Calculated properties

| Compound | System | Functional | Remark | Reactive adsorption energy E_ads vs. gas-phase adsorbate (more negative = stronger binding) [eV] |
|---|---|---|---|---|
| HBr on the clean bixbyite Y2O3(111) surface | coverage 0.52 per nm², reacted: split into Br (on Y) and H (on O), 1 Br-H bond opened | HSE06-D3//r²SCAN+rVV10 | not checked against measurements; other products may be lower | -3.77 |
| acetic acid adsorbed on AlN(0001), with NH2 on three in four of the top Al atoms and NH3 on the rest | coverage 1.00 per nm², reacted: split into C2H3O2 (unbound) and H (on N), 1 O-H bond opened | r²SCAN+rVV10 | not checked against measurements; the slab has an unscreened polarization field; other products may be lower | -0.89 |
| Si(OEt)4 adsorbed on Si(100)-(2×1), with one F on each dimer atom | coverage 0.85 per nm², reacted: split into SiC6H15O3F (with F from the surface, unbound) and C2H5O (on Si), 1 Si-O bond opened | rev-vdW-DF2//r²SCAN+rVV10 | not checked against measurements; other products may be lower | -0.94 |
| InEt3 adsorbed on bare Cu(111) | coverage 0.67 per nm², reacted: split into InC4H10 (on Cu) and C2H5 (on Cu), 1 In-C bond opened | rev-vdW-DF2 | the same calculation in r2SCAN+rVV10 missed its lab check; other products may be lower | -1.57 |